DFT results

transition-state theory on r2SCAN+rVV10 (no better than guessing on published processes) run on disordered RuO2 layer on Ru(0001), with 3.8 OH per nm² (a model of ruthenium's native oxide) versus amorphous SiO2 with 4.1 OH per nm², initial uptake of dimethylbis(methylcyclopentadienyl)hafnium with no inhibitor, precursor at 10 Pa (remark: this method missed its lab check on sticking probabilities; first steps on ideal surfaces, not a film's selectivity; one patch of a glass that a learned potential made; the slab has a lower form; this approach missed its lab check on selectivity; uptake on oxidised Ru may be too high) finished: decimal log of the ratio of uptake rates on oxidized Ru and on SiO2 at 150 °C = 0.7, decimal log of the ratio of uptake rates on oxidized Ru and on SiO2 at 250 °C = 1.7, decimal log of the ratio of uptake rates on oxidized Ru and on SiO2 at 350 °C = 2.4